First-principles data

PBEsol run on HgIn4As4S in R3m finished: atomic volume = 27.7 Å³/atom
HSE06 run on rhombohedral In4Ga3P3As4 in R3m, #160, -3% [0001] uniaxial strain finished: atomic volume = 24.5 Å³/atom